W2IrPt in Pmmm by HSE06 hybrid DFT (remark: doubtful: it includes the strain energy of another functional's geometry) => energy relative to the Pmm2 structure 39.29 meV/atom